DFT results

compound & symmetry & theory & remark & result \\
\hline
K3PrDy2Te6 & C2/m & r2SCAN+rVV10 & 4f levels left out & convex hull distance ΔE$_{hull}$ 3 meV/atom; ρ$_{calc}$ 5.24 g/cm³; formation energy per atom including spin-orbit coupling -1.645 eV atom⁻¹ \\
C$_{14}$H$_{10}$O$_{5}$ & P$\bar{1}$, triclinic & r2SCAN+rVV10 & - & convex hull distance ΔE$_{hull}$ 205 meV/atom; cohesive energy (E$_{coh}$) 5.37 eV atom⁻¹; ρ$_{calc}$ 1.59 g/cm³ \\